DFT results

We ran HSE06 on Sc on Al's site next to Ti on Al's site in wurtzite AlN (P63mc) (charge 0, spin 1/2, about Cs symmetry, nucleus: Al with 4 N at 1.88 to 1.91 Å, 3.02 Å from the atom with the most spin) (remark: the isotropic part lacks core polarization) and found that its isotropic ²⁷Al hyperfine coupling a is 25.2 MHz and its axial ²⁷Al hyperfine coupling b (A∥ = a + 2b) is 1.11 MHz.